[HLE16] carbon dioxide (CO2) (P4_2/mnm): calculated lowest direct bandgap = 8.547 eV
[r2SCAN+D3(BJ)] Ca2Al2S5 (P-3m1), on the lattice of Ca2Al2Se5: calculated lowest direct bandgap = 1.775 eV
[r2SCAN+D3(BJ)] magnesium metasilicate post-perovskite: calculated lowest direct bandgap = 6.099 eV; vs experimental value: MgSiO3 (enstatite, Pbca): band gap 8.8 eV (300 K, normal-incidence specular reflectance)
[DD-r2SCANH+SOC] Sr2Pb4I11Br (Pm): calculated lowest direct bandgap = 2.724 eV
[HSE06] MgZrTe2 (P6_3/mmc), at 0.5 GPa: calculated lowest direct bandgap = 0.672 eV, m_h* (harmonic average over directions) = 0.652 m0
[r2SCAN+rVV10] alpha-AgSbS2 (C2/c), +2.4% biaxial strain in the (100) plane: calculated lowest direct bandgap = 1.713 eV; vs experimental value: unstrained AgSbS2 (miargyrite, C2/c): band gap 1.7 eV
[GW (G0W0@r2SCAN)] Sc3In2Ga2N7 (R3m): calculated lowest direct bandgap = 2.974 eV
[PBE0-1/3] Al4B3P7 (Imm2), on the lattice of Al4B3As7: calculated lowest direct bandgap = 3.076 eV